Computed values

substrate-free film of 6 cation layers cut parallel to (101̄0) from a wurtzite-type ZnO crystal (P63mc), double-sided adsorption, 2 NH₃ per side per (2×1) cell of 34 Å² | one-shot HSE06 on r2SCAN+rVV10 orbitals and geometries (remark: not checked against measurements; sensitive to the arrangement of H; the k-mesh can miss a band edge) | mean IE of the two faces: 5.64 eV | E_vac − E_CBM averaged over both faces: 2.75 eV | calculated band gap E_g (counting any surface states): 2.91 eV
a free-standing (001) film of 2 cation layers cut from anatase (I41/amd) TiO2, bare | HSE06 on r2SCAN+rVV10 geometries (remark: this method missed its lab check; the k-mesh can miss a band edge) | ionization energy from the bulk VBM averaged over both surfaces: 7.27 eV
a free-standing (10-11) film of 2 cation layers cut from hexagonal (P-3m1) La2O3, indexed on a 3.9 × 3.9 × 6.1 Å cell, bare | HSE06 on r2SCAN+rVV10 geometries (remark: not checked against measurements; the film left that phase as it relaxed, and what it became depends on the search; the k-mesh can miss a band edge) | mean IE of the two faces: 5.59 eV | E_vac − E_CBM averaged over both faces: 1.22 eV | calculated band gap E_g (counting any surface states): 4.38 eV
a free-standing (100) film of 6 cation layers cut from non-polar orthorhombic (Pbcn) HfO2, indexed on a 4.9 × 5.7 × 5.2 Å cell, bare | HSE06 on r2SCAN+rVV10 geometries (remark: not checked against measurements; the k-mesh can miss a band edge) | mean IE of the two faces: 8.45 eV | E_vac − E_CBM averaged over both faces: 2.91 eV | calculated band gap E_g (counting any surface states): 5.54 eV
unsupported 6-cation-layer ZrO₂ (110) slab cleaved from the tetragonal P42/nmc phase, indexed using lattice parameters 3.6, 3.6 and 5.2 Å, 1×2 simulation cell, nothing adsorbed, symmetry-restricted geometry | r2SCAN+rVV10 (remark: the same calculation in HSE06 missed its lab check; keeps its phase only while its symmetry is held; the k-mesh can miss a band edge) | ionization energy from the bulk VBM averaged over both surfaces: 8.40 eV
free-standing (100) film of 4 cation layers cut from body-centred tetragonal (P42/mnm) AlN, indexed with a = 5.3 Å, b = 5.3 Å, c = 3.1 Å, no adsorbates | one-shot HSE06 on r2SCAN+rVV10 orbitals and geometries (remark: this method missed its lab check; the k-mesh can miss a band edge) | ionization energy from the bulk VBM averaged over both surfaces: 6.74 eV
free-standing (101) slab of polar orthorhombic (Pca21) Hf₀.₅Zr₀.₅O₂ with 6 cation layers, 3 H₂O adsorbed per side and 1 H⁺ moved to the negative side from the positive side for every 37 Å², alternately stacked Hf and Zr planes, polar direction parallel to c | HSE06 on r2SCAN+rVV10 geometries (remark: not checked against measurements; sensitive to the arrangement of H; the k-mesh can miss a band edge) | ionization potential (IP) on the positive-polarization side: 7.65 eV | ionization potential of the negatively polarized surface: 6.25 eV | electron affinity χ of the positively poled surface: 2.28 eV | electron affinity of the negative polar surface: 0.88 eV | calculated band gap E_g (counting any surface states): 5.37 eV
isolated GaN(100) slab of 9 cation planes built from the B1 (Fm-3m) phase, uncovered surfaces | r2SCAN+rVV10 (remark: not checked against measurements; the k-mesh can miss a band edge) | mean IE of the two faces: 4.82 eV | E_vac − E_CBM averaged over both faces: 4.31 eV | calculated band gap E_g (counting any surface states): 0.51 eV
freestanding HfO₂ membrane with (1̄11) faces and 6 cation layers, derived from the monoclinic P21/c polymorph, 2×1 cell, bare, doped with 2 Al for Hf and 1 O vacancy per 87 Å² cell, dopants in the middle layers | one-shot HSE06 on r2SCAN+rVV10 orbitals and geometries (remark: not checked against measurements; the k-mesh can miss a band edge) | ionization potential (IP) at the face with the higher vacuum level: 7.60 eV | E_vac − E_VBM at the surface with the lower E_vac: 7.57 eV | electron affinity (EA) at the higher-vacuum-level face: 2.17 eV | depth of the conduction band minimum below the lower of the two surface vacuum levels: 2.14 eV | calculated band gap E_g (counting any surface states): 5.43 eV
unsupported ultrathin film of alpha-phase Al₂O₃ (corundum, R3̄c) consisting of 6 cation layers parallel to (112̄0), hkl in the 4.8 × 4.8 × 13.0 Å cell setting, 4 HF/36 Å² adsorbed on each face | r2SCAN+rVV10 (remark: the same calculation in HSE06 missed its lab check; some molecules are loosely bound and turn easily; sensitive to the arrangement of H; the k-mesh can miss a band edge) | ionization energy from the bulk VBM averaged over both surfaces: 8.04 eV
a free-standing (110) film of 8 cation layers cut from cubic (fluorite, Fm-3m) CeO2, with 2 H2O taken up on each face per 42 Å² cell | one-shot HSE06 on r2SCAN+rVV10 orbitals and geometries (remark: not checked against measurements; sensitive to the arrangement of H; the k-mesh can miss a band edge) | mean IE of the two faces: 6.20 eV